Simulation summary

When the AsGaIn≡As• defect near the interface of Al2O3 on As-ended In0.5Ga0.5As(001) (1.4 Å into the In0.5Ga0.5As from interface 2, the lower As-terminated (001) face of In0.5Ga0.5As against Al2O3, total charge 0, reaction: As-H + H2O → As-OH + H2) is calculated with hybrid DFT (HSE06) (remark: one path at one site in one model; an end point may not be fully relaxed; may include a change elsewhere in the stack; more than one step, with one saddle converged; not checked against measurements), the transition-state energy ETS referenced to the isolated neutral passivated dangling bond and H2O(g) is 1.35 eV.